Relaxed structures from a DFT study of the aqueous cleavage of the Si-O bond of Si(OSiH3)F2-OSiH3 (a cluster model of SiO2) by F⁻; 1 further explicit water

They can include metastable forms and fragments. Learned potentials proposed many of the starting structures.

The reactants' complex (3 F, 8 H, 3 O and 3 Si atoms, charge -1, singlet), relaxed in B3LYP-D4 in a continuum of water:
17
pbc="F F F"
F 1.077 -1.989 1.215
Si 0.202 -0.731 1.671
F 0.098 -0.946 3.259
O 0.985 0.648 1.479
Si 1.63 1.741 0.408
O -1.299 -0.813 1.133
Si -2.301 -0.702 -0.187
F 0.154 0.56 -3.312
O 0.498 -0.56 -1.129
H 2.775 1.155 -0.318
H 2.116 2.858 1.254
H 0.595 2.25 -0.514
H -3.672 -0.731 0.378
H -2.13 -1.865 -1.081
H -2.104 0.577 -0.898
H 1.018 -1.353 -1.317
H 0.359 -0.099 -2.04

The products' complex (3 F, 8 H, 3 O and 3 Si atoms, charge -1, singlet), relaxed in B3LYP-D4 in a continuum of water:
17
pbc="F F F"
F -0.637 2.958 -0.284
Si -1.024 1.443 0.22
F 0.483 0.893 -0.375
O -0.622 1.036 1.778
Si 0.688 0.326 2.48
O -0.453 -1.772 -1.795
Si 1.191 -1.72 -1.921
F -2.544 2.021 0.724
O -1.757 0.356 -0.826
H 0.89 -1.054 1.975
H 1.924 1.116 2.258
H 0.414 0.268 3.937
H 1.571 -2.966 -2.634
H 1.868 -1.711 -0.601
H 1.66 -0.556 -2.714
H -2.725 0.34 -0.789
H -0.928 -0.978 -1.432

An intermediate (3 F, 8 H, 3 O and 3 Si atoms, charge -1, singlet), relaxed in B3LYP-D4 in a continuum of water:
17
pbc="F F F"
F -0.15 -0.923 -2.87
Si -0.198 -0.184 -1.354
F -0.182 1.287 -2.081
O -1.647 -0.903 -0.997
Si -2.658 -0.901 0.305
O 1.239 -0.878 -0.914
Si 2.179 -0.861 0.44
F -0.256 0.678 0.182
O 0.877 3.041 0.969
H -3.221 0.448 0.556
H -3.768 -1.83 -0.018
H -1.969 -1.384 1.527
H 3.323 -1.766 0.177
H 1.434 -1.357 1.622
H 2.7 0.499 0.722
H 1.818 2.835 1.066
H 0.478 2.198 0.669

An intermediate (3 F, 8 H, 3 O and 3 Si atoms, charge -1, singlet), relaxed in B3LYP-D4 in a continuum of water:
17
pbc="F F F"
F 1.141 0.752 -1.126
Si -0.219 1.025 -0.136
F -1.248 1.544 1.095
O -1.387 0.349 -1.161
Si -2.142 -1.097 -1.167
O 0.154 -0.382 0.78
Si 1.368 -1.469 0.751
F -0.319 2.576 -0.807
O 1.289 2.01 1.14
H -3.131 -1.089 -2.277
H -1.206 -2.228 -1.395
H -2.874 -1.354 0.103
H 1.481 -2.188 -0.545
H 2.687 -0.843 1.043
H 1.097 -2.479 1.808
H 2.173 1.905 0.753
H 1.135 2.969 1.144

An intermediate (3 F, 8 H, 3 O and 3 Si atoms, charge -1, singlet), relaxed in B3LYP-D4 in a continuum of water:
17
pbc="F F F"
F -0.648 0.02 2.197
Si -0.239 -0.185 0.57
F 0.14 -0.516 -1.105
O -1.279 1.03 0.111
Si -1.654 1.721 -1.335
O 1.349 0.207 0.872
Si 2.693 0.344 -0.068
F -1.627 -3.052 2.617
O -0.772 -1.79 0.699
H -0.454 2.284 -2.001
H -2.6 2.827 -1.048
H -2.316 0.759 -2.25
H 3.792 0.799 0.818
H 2.507 1.346 -1.147
H 3.077 -0.957 -0.67
H -1.278 -2.522 1.851
H -0.694 -2.315 -0.111
